tetragonal ZnRh5Ta4 (P4/mmm) / r2SCAN meta-GGA / mean atoms-in-molecules (AIM) charge on Ta 1.14 e / mean atoms-in-molecules (AIM) charge on Rh -0.99 e / mean atoms-in-molecules (AIM) charge on Zn 0.39 e
hexagonal Mg6Ba2Si3 (P-62m) / r2SCAN meta-GGA / mean atoms-in-molecules (AIM) charge on Ba 1.19 e / mean atoms-in-molecules (AIM) charge on Mg 1.25 e / mean atoms-in-molecules (AIM) charge on Si -2.85 e
orthorhombic Ti3Bi4O12 (Aea2) / r2SCAN meta-GGA / mean atoms-in-molecules (AIM) charge on Bi 2.00 e / mean atoms-in-molecules (AIM) charge on Ti 2.31 e / mean atoms-in-molecules (AIM) charge on O -1.24 e
orthorhombic Au5LaSi2 (Immm) / r2SCAN meta-GGA / mean atoms-in-molecules (AIM) charge on La 1.75 e / mean atoms-in-molecules (AIM) charge on Au -0.65 e / mean atoms-in-molecules (AIM) charge on Si 0.76 e
monoclinic GaLaGe (Cc) / r2SCAN meta-GGA / mean atoms-in-molecules (AIM) charge on La 1.43 e / mean atoms-in-molecules (AIM) charge on Ga -0.41 e / mean atoms-in-molecules (AIM) charge on Ge -1.01 e
cubic Ir2Pb2O7 (Fd-3m) / r2SCAN meta-GGA / mean atoms-in-molecules (AIM) charge on Pb 1.73 e / mean atoms-in-molecules (AIM) charge on Ir 1.82 e / mean atoms-in-molecules (AIM) charge on O -1.01 e
monoclinic Sn5Ba10Te14S6 (Pm) / r2SCAN+rVV10 / mean atoms-in-molecules (AIM) charge on Ba 1.46 e / mean atoms-in-molecules (AIM) charge on Sn 1.02 e / mean atoms-in-molecules (AIM) charge on Te -0.92 e / mean atoms-in-molecules (AIM) charge on S -1.15 e
orthorhombic AlRuTh (Pnma) / r2SCAN meta-GGA / mean atoms-in-molecules (AIM) charge on Th 1.40 e / mean atoms-in-molecules (AIM) charge on Ru -2.40 e / mean atoms-in-molecules (AIM) charge on Al 1.00 e